Calculated properties

4H-SiC:B ([B] = 10^17.9 cm⁻³, growth temperature 1800 °C, anion share 0.9) was studied in HSE06 defect energies with PBEsol corrections in mass action, where its base-10 logarithm of the hole concentration per cm³ equals 16.78, its decimal logarithm of the compensation charge density in cm⁻³ equals 13.22, its log10 of the solid solubility limit in atoms/cm³ equals 18.76 and its dopant supersaturation equals -0.593 eV.